* clean (111) surface of copper, surface Cu atom (bonded to 9 Cu, and to Al and Cl of the adsorbate; 0.1 Å above the adsorbate-free surface's top heavy atom) beside reacted Al2Cl6 (split into Al2Cl5 (on Cu) and Cl (on Cu)), surface concentration Γ = 1.14 nm⁻²: PBEsol ΔSCF on r2SCAN+rVV10 geometries (remark: its lab check passed, but had no case like this; other products may be lower) Fermi-referenced Cu 2p3/2 XPS binding energy calibrated to a single measured peak 932.73 eV, Cu 2p3/2 chemical shift referenced to the substrate's own Cu 2p3/2 line -0.08 eV